With r2SCAN+D3(BJ), we obtain for ordered Mo0.5W0.5SSe0.75Te0.25 (Pm) (2 + 2 superlattice) a mean distance from Mo to its 6 nearest neighbours of 2.489 Å and a mean distance from W to its 6 nearest neighbours of 2.494 Å.